Computed values

BaPbTiSnO6 (F-43m) (-2.4% uniaxial strain along [001]) was studied in PET-OMAD-S (machine-learned potential), where its energy relative to the unstrained cell equals 5.835 meV/atom and its uniaxial stress, positive in tension equals -6.147 GPa.